Simulation summary

1. Sn2Ni3CoV2 (No. 224): SCAN (remark: doubtful: it includes the strain energy of another functional's geometry) energy of mixing from VCo2Sn and VNi2Sn in the Fm-3m structure 5.552 meV/atom